Simulation summary

compound	space group	functional	remark	result
calcium zinc selenide Ca4ZnSe5	I-4m2	WC	without LO-TO splitting	top optical phonon 283 cm⁻¹
HfSiC2	Pmc21	AM05	-	volume 12.6 Å³ per atom
LiScCuAl intermetallic	F-43m	MS2	-	density of states within about 0.2 eV of the Fermi level 0.140 states/eV per atom
niobium copper boride NbCuB	P-62m	PBEsol	-	resistivity at 300 K 92.3 μΩ cm